Computed values

At the DFT (PBEsol) level, the band of the bend of OH bonded to three Al (the lower in wavenumber of 2 such; 3 modes per cell) at the reacting site before the step O-H* + SiMe3(NMe2) → O-SiMe3* + HNMe2 on hydroxyl-covered α-Al2O3(1-102) with terminal OH at 4.1/nm² and bridge-bonded OH at 4.1/nm² (1.2 nm² cell) (remark: such values missed their lab check in r2SCAN+rVV10) shows a harmonic vibrational frequency (intensity-weighted average) of 1146 cm-1.
At the G0W0@ωB97X-D3(BJ)//ωB97X-D3(BJ) level, gaseous Ru(allyl)2(CO) (name: bis(allyl)(carbonyl)ruthenium) (remark: not checked against measurements) shows an electron binding energy of occupied level 13, numbered downward from the highest with degenerate levels taken together of 14.9 eV, an electron binding energy of occupied level 14, numbered downward from the highest with degenerate levels taken together of 15.1 eV, an electron binding energy of occupied level 15, numbered downward from the highest with degenerate levels taken together of 15.2 eV, an electron binding energy of occupied level 16, numbered downward from the highest with degenerate levels taken together of 16.4 eV, an electron binding energy of occupied level 17, numbered downward from the highest with degenerate levels taken together of 18.2 eV and an electron binding energy of occupied level 18, numbered downward from the highest with degenerate levels taken together of 18.7 eV.
At the HSE06 hybrid DFT level, the Bi_Si-Vac_Si associate in Si (charge +1, spin 1, about Cs symmetry, nucleus: Si with 4 Si at 2.35 to 2.36 Å, 5.89 Å from the atom with the most spin, mean of 2 alike) (remark: the ground state is unsure) shows a Voronoi spin population of the atom of 0.014 electrons, a s-orbital spin population in the atom's PAW sphere of 0.001 electrons, a site-projected net spin of p character (PAW sphere) of 0.005 electrons and a d-projected spin magnetization within the atom's PAW sphere of 0.001 electrons.
According to RPBE on rescaled r²SCAN geometries, Cl migration by the interstitial mechanism in Ti2AlN [P63/mmc] (remark: not checked against measurements) has an activation energy for migration in the (001) plane neglecting zero-point energy of 1.34 eV and an activation energy for migration in the (001) plane including r2SCAN zero-point energy of 1.32 eV.
According to HSE06 on r²SCAN geometries, a Ga atom (bonded to 4 O; 2.93 Å from the defect) at an O vacancy holding two H (charge +2; as one H on metal and a hydroxyl; the missing O was bonded to 1 In, 1 Ga and 2 Zn; nearest metals Zn at 1.9 Å, Zn at 2.0 Å, Ga at 2.2 Å, In at 2.4 Å and Ga at 3.5 Å) in amorphous mixed oxide of indium, gallium and zinc in the atomic proportions 1:4:1 (remark: such values missed their lab check; a learned potential made the glass; the structure isn't a minimum in HSE06) has a C_Q (e²qQ/h) of ⁷¹Ga of 20.0 MHz.
According to HSE06 on r²SCAN geometries, an O atom (bonded to 3 Ga; 3.20 Å from the defect) at interstitial H (charge -1; as H on metal; nearest metals Ga at 1.6 Å, Zn at 1.9 Å, Ga at 3.0 Å, Ga at 3.3 Å and Ga at 3.6 Å) in amorphous Ga-Zn-O with Ga:Zn = 2:1 (remark: such values missed their lab check; a learned potential made the glass; usually not the lowest form at this charge; includes a lasting rearrangement of the glass) has a NQCC C_Q for ¹⁷O of 5.62 MHz.
At the harmonic transition-state theory on RPBE//rev-vdW-DF2 level, the reaction Ru(EtCp)2* → Ru(cyclo[C(CH2CH3)CCHCHCH])(EtCp)* + H* on Ru(10-15) precovered with 1.2 (EtCp) per nm² (1.69 nm² cell) (remark: an adsorbate's ring lies on the surface, and has nearly left its metal; an adsorbed state may be short-lived; may be too fast, as any rise to the separated fragments isn't counted; the reactant is unbound in this method, so this means little) shows a log10 of the rate constant of the forward reaction in s⁻¹ at 200 °C of 5.1, a log10 of the rate constant of the forward reaction in s⁻¹ at 300 °C of 6.4 and a log10 of the rate constant of the forward reaction in s⁻¹ at 400 °C of 7.4.
According to HSE06 hybrid DFT, N on C's site with added H near the interface of nitrided SiO2 on the polar faces of 4H-SiC (3.8 Å into the 4H-SiC from interface 1, the Si face, (0001), of 4H-SiC against nitrided SiO2) (remark: one site in one model; its depth differs with its charge; not checked against measurements) has an energy to release H into an interstitial site 4.9 Å into 4H-SiC, Fermi level at the 4H-SiC valence-band maximum of 0.16 eV.
According to HSE06 hybrid DFT, a vacancy on the Ga site near the interface of Al2O3 and In0.5Ga0.5As (110) (5.0 Å into the In0.5Ga0.5As from interface 1, the upper (110) face of In0.5Ga0.5As against Al2O3, at a site bonded to 4 As) (remark: one site in one model; includes a wider rearrangement of the stack; not converged with the cell's size; this method missed its lab check) has an effective U for charge state -2 of 0.16 eV.
According to RPBE ΔSCF on r²SCAN+rVV10 geometries, a surface Cu atom (bonded to 9 Cu, and to 2 Co of the adsorbate; level with the adsorbate-free surface's top heavy atom) beside the adsorbed product of the step CCTBA → CO* + C11H10Co2O5* (CCTBA dissociates at its Co-C bond) on clean Cu(111) (coverage 1.14 per nm²) (remark: its lab check passed, but had no case like this; the product may have lower forms) has an E_B(Cu 2p3/2) (E_F = 0, calibrated to one experimental line) of 932.65 eV and a ΔE_B(Cu 2p3/2) relative to the substrate line of -0.16 eV.
At the DFT-LDA level, Ce-alloyed polar Pca2₁ Hf0.5Zr0.5O2 with Ce on 12.5% of cation sites (clamped to the polar phase's (111) plane at -2% biaxial strain, in its own lowest orientation, one quasi-random Hf14Zr14Ce4O64 cell) (remark: not checked against measurements) shows an energy relative to the polar orthorhombic Pca2_1 film of -0.3 meV per formula unit.
According to r²SCAN ΔSCF on r²SCAN+rVV10 geometries, a C atom (in C6H18N3Si; bonded to 3 H and N; C-N 1.45 Å) of reacted SiH(NMe2)3 (split into C6H18N3Si (on Ir) and H (on Ir)) on clean Ir(111) (coverage 0.98 per nm²) (remark: not checked against measurements; other products may be lower; the hole is probably overscreened in this small cell) has an E_B(C 1s) + Φ(adsorbate-free surface) − E_B(C 1s, C bonded to 3 H and N in gas-phase SiH(NMe2)3) of 0.09 eV.
At the RPBE on rescaled r²SCAN geometries level, a free-standing (100) slab, 0.45 nm thick, of CTa [Fm-3m, no. 225] (2 atomic layers, 300 K, current along [001]) (remark: not checked against measurements) shows a Sharvin conductance per width G_Sh/W at a Fermi-level offset of -0.2 eV of 5.20 G₀/nm, a Sharvin conductance per width G_Sh/W at a Fermi-level offset of -0.1 eV of 5.27 G₀/nm, a Sharvin conductance per width G_Sh/W at a Fermi-level offset of +0.1 eV of 5.95 G₀/nm and a Sharvin conductance per width G_Sh/W at a Fermi-level offset of +0.2 eV of 5.98 G₀/nm.
According to ωB97M(2) with measured sublimation enthalpies, the reaction WOF4(g) + 2/3 CH3CH2OH(g) → W(s) + 1/3 CO2(g) + CO(g) + 4 HF(g) (remark: the same calculation in ωB97M-V missed its lab check) has a Δ_rH(298 K) of 3.53 eV.
According to DFT (PBEsol), the band of the twist of NH2 bonded to Hf and Si (mixed with the N-N stretch of NH2 bonded to Hf and N; wag of NH2 bonded to Hf and N; the higher in wavenumber of 2 such; 2 modes per cell) at the reacting site after the step N-HfCl3* + N2H4 → N-HfCl2(NHNH2)* + HCl (earlier: HfCl4 binds at N-H and loses Cl as HCl) on β-Si3N4(0001) functionalized with NH2 at 6.0/nm² and NH at 6.0/nm² (1.5 nm² cell) (remark: such values missed their lab check in r2SCAN+rVV10; the product may have lower forms) has a harmonic vibrational frequency (intensity-weighted average) of 1015 cm-1.
According to rev-vdW-DF2 on r²SCAN+rVV10 geometries, the reaction B-O + HBr → B-Br + H-O of one molecule with one B-O bond in borophosphosilicate glass (Si28B6P4O75, B:P:Si = 3:2:14) (at one 1.35 Å bond picked for a low product, with the attacked B bonded to 3 O, and the leaving O to 1 B and 1 Si at an angle of 134° to the bond) (remark: barely checked against measurements; the glass is a bond-switching model; probably about 0.2 eV too low, to judge by coupled cluster on molecules; the attacked bond doesn't fully break) has a relative TS energy ΔE_TS (w.r.t. the gas-phase reactant and guest-free glass) of 0.95 eV and an activation energy relative to the molecule's lowest-energy state next to the bond of 0.67 eV.